DFT results

According to LAK, interstitial H in a stack with an a-Al<sub>2</sub>O<sub>3</sub> dielectric and Pt(111) top and bottom electrodes (at interface 1, 8.7 Å from the electrode's outer plane, in amorphous Al<sub>2</sub>O<sub>3</sub>, 9.9×10¹³ per cm²) (remark: one site in one model; includes a wider rearrangement of the stack; a lone defect's would differ; run without spin; only one void was searched; not checked against measurements) has a formation energy at the electrode's Fermi level (against H2 molecules) of 0.31 eV.

According to HSE06 ΔSCF on r2SCAN geometries, an In atom (neighbours O at 2.13, 2.14, 2.16 and 2.17 Å; H at 1.84 Å; nearest metal In at 3.17 Å; 1.84 Å from the defect) at an O vacancy holding two H (charge 0; as two H on metals; the missing O was bonded to 4 In; nearest metals In at 2.2 Å, In at 2.2 Å, In at 2.2 Å, In at 2.3 Å and In at 3.7 Å) in amorphous In-Ga-Zn oxide (In:Ga:Zn = 4:1:1) (remark: not checked against measurements; a learned potential made the glass; includes a lasting rearrangement of the glass) has a core-level In 3d binding-energy shift (relative to its element's mean in the defect-free film) of 0.34 eV.

At the optB88-vdW//rev-vdW-DF2 level, Ru(cyclo[CCHCHCHCH])Cp adsorbed on Ru(0001) (remark: the same calculation in rev-vdW-DF2 missed its lab check) shows a formation energy (against Ru(s), CH4(g) and H2(g)) of 9.07 eV.

According to r2SCAN-D4//ωB97X-D3(BJ), the gas-phase dissociative electron attachment e⁻ + GaPhCl2 → GaCl2 + Ph⁻ (remark: not checked against measurements) has a thermochemical threshold energy at 0 K of 2.55 eV.